Computed values

crystal & space group & system & method & remark & elastic energy prefactor Kb²/(4π) of the dislocation line [eV/Å] & average excess volume per unit length of the Se-core and Zn-core dislocations [Å³/Å] \\
\hline
zinc selenide & F-43m & vacancy-type Frank partial dislocation, b = 1/3⟨111⟩, line direction ⟨110⟩, stacking fault on (111), lowest-energy core structure found, dislocation dipole array with core separation 17 Å & r2SCAN & not checked against measurements & 0.240 & 3.8 \\